DFT results

W2Co4NiPt [Cmmm, No. 65]; MACE-MPA-0 (machine-learned potential); energy of mixing from WCo2Pt and WCo2Ni in the P4/mmm structure: 0.050 meV/atom